{"formula": "amorphous InZnO_x (In/Zn = 1/3)", "case": "Zn atom (bonded to 4 O; 3.83 Å from the defect) at an O vacancy (charge +2; the missing O was bonded to 2 In and 2 Zn; nearest metals In at 2.4 Å, In at 2.5 Å, Zn at 2.5 Å, Zn at 2.9 Å and Zn at 2.9 Å)", "xc": "r2SCAN", "remark": "such values missed their lab check; a learned potential made the glass", "quadrupole coupling C_Q of ⁶⁷Zn [MHz]": 18.6, "field-gradient asymmetry η": 0.24}
{"formula": "amorphous GaZnO_x (Ga/Zn = 1/2)", "case": "Zn atom (bonded to 5 O; 3.15 Å from the defect) at interstitial H (charge +1; as a hydroxyl; nearest metals Zn at 2.5 Å, Ga at 2.5 Å, Zn at 2.6 Å, Zn at 2.9 Å and Zn at 3.1 Å)", "xc": "LAK on r²SCAN geometries", "remark": "such values missed their lab check; a learned potential made the glass", "quadrupole coupling C_Q of ⁶⁷Zn [MHz]": 17.0}